Calculated properties

| Crystal | Space group | Method | Result |
|---|---|---|---|
| Cd<sub>2</sub>Bi<sub>2</sub>Se<sub>5</sub> | P-3m1 | rev-vdW-DF2 | density 7.257 g cm⁻³; mean nearest-neighbor separation 2.856 Å; a-axis length 4.123 Å; lattice parameter c 16.12 Å; ⟨d⟩ from the Cd site to its 6 NNs 2.860 Å |
| RuRh<sub>3</sub> | P6<sub>3</sub>/mmc | PBE | density 12.16 g cm⁻³; mean nearest-neighbor separation 2.683 Å; a-axis length 5.446 Å; lattice parameter c 4.356 Å; ⟨d⟩ from the Ru site to its 12 NNs 2.703 Å |